Calculated properties

cubic InP [F$\bar{4}$3m], nearest-neighbor P$_{\mathrm{In}}$–Be$_{\mathrm{In}}$ pair, charge +1, Cs symmetry, local vibrational mode: the 13th highest of 14 found about its light atoms, in a phonon gap
functional: r2SCAN
remark: further local modes may be missing; the cell may be too small
share of the mode's kinetic energy (on the defect's P): 0.22
share of the mode's kinetic energy (on a P 2.27 Å from the defect's P, the higher in share of 2 such): 0.21
share of the mode's kinetic energy (on a P 2.27 Å from the defect's P, the lower in share of 2 such): 0.14
share of the mode's kinetic energy (on a nearby In): 0.06
share of the mode's kinetic energy (on a P 2.29 Å from the defect's P): 0.04
share of the mode's kinetic energy (on a P 2.28 Å from the defect's P): 0.04

wurtzite GaN, nearest-neighbor Mg$_{\mathrm{Ga}}$–B$_{\mathrm{Ga}}$ pair, charge 0, C1 symmetry, local vibrational mode: the 6th highest of 9, mostly of atoms other than the defect's B, in a phonon gap
functional: r2SCAN
share of the mode's kinetic energy (on an N 1.53 Å from the defect's B): 0.50
share of the mode's kinetic energy (on an N 1.49 Å from the defect's B): 0.19
share of the mode's kinetic energy (on an N 1.55 Å from the defect's B): 0.16
share of the mode's kinetic energy (on a nearby Mg): 0.03